Within r2SCAN shifted to the HSE06 gap, CaB₂O₄(II) is found to have a direct absorption edge (α = 1 μm⁻¹) of 8.20 eV, a computed offset of the absorption onset above the band gap of 0.29 eV, a direct absorption edge (α = 10 μm⁻¹) of 8.94 eV, a direct absorption coefficient at 589 nm of 0.00 per μm and an ideal solar conversion efficiency of a 0.5 micron thick PV cell without phonon-assisted absorption of 0.0 %.
Within r2SCAN shifted to the HSE06 gap, RbBF4 [Pnma] is found to have a direct absorption edge (α = 1 μm⁻¹) of 11.00 eV, a computed offset of the absorption onset above the band gap of 0.67 eV, a direct absorption edge (α = 10 μm⁻¹) of 11.51 eV, a direct absorption coefficient at 589 nm of 0.00 per μm and an ideal solar conversion efficiency of a 0.5 micron thick PV cell without phonon-assisted absorption of 0.0 %.